| Compound | Symmetry | Functional | Cohesive energy by AFQMC per volume [eV/Å³] |
|---|---|---|---|
| lithium calcium silicate (Li2CaSiO4) | I-42m | derived from r²SCAN and from AFQMC on cohesion (with the RPA's size correction) | 0.544 |
| rhombohedral aluminum carbide | R-3m | derived from r²SCAN and from AFQMC on cohesion (with the RPA's size correction) | 0.480 |
| dolomite CaMg(CO3)2 | R-3 | derived from r²SCAN and from AFQMC on cohesion (with the RPA's size correction) | 0.549 |
| magnesium oxide (MgO) | - | derived from r²SCAN and from AFQMC on cohesion (with the RPA's size correction) | 0.558 |